According to PBEsol, GdGaO3 in C2/m (remark: doubtful) has a directionally averaged hole effective mass (harmonic mean) of 1.596 m_0.
At the PBEsol level, Rb2LuGaBr6 in R-3 (remark: doubtful) shows a directionally averaged hole effective mass (harmonic mean) of 0.757 m_0.
According to PBEsol, Mg2Cd3STe4 in R3m has a directionally averaged hole effective mass (harmonic mean) of 0.259 m_0.
According to mBJ, Mg2CdC3N6 in C2/m has a directionally averaged hole effective mass (harmonic mean) of 1.233 m_0.
At the r2SCAN level, SrYAuSTe2 in Cmcm shows a directionally averaged hole effective mass (harmonic mean) of 0.297 m_0.
According to HLE16, Ba4SbSe2Br in I4/mmm has a directionally averaged hole effective mass (harmonic mean) of 0.556 m_0.
According to PBEsol, Zn2Pb2SeS3 in Pm has a directionally averaged hole effective mass (harmonic mean) of 0.739 m_0, a Voigt–Reuss–Hill shear modulus of 15.83 GPa, a VRH-averaged elastic modulus E of 42.96 GPa, a νH of 0.357 and a vL (polycrystal) of 3.385 km/s.
At the r2SCAN level, KBiSe2 in R3m shows a directionally averaged hole effective mass (harmonic mean) of 1.260 m_0.
According to rev-vdW-DF2, H2AlBr5 in P1 (remark: doubtful) has a directionally averaged hole effective mass (harmonic mean) of 3.888 m_0.
According to BEEF-vdW, MgCd3S3Se in Cm has a directionally averaged hole effective mass (harmonic mean) of 0.384 m_0.
At the r2SCAN level, BaAg2SiTe3Se in Cm shows a directionally averaged hole effective mass (harmonic mean) of 0.383 m_0 and a max. Γ phonon freq. (computed cell) of 397.1 1/cm.
According to PBEsol, YLu5WO12 in P1 (remark: doubtful) has a directionally averaged hole effective mass (harmonic mean) of 2.056 m_0.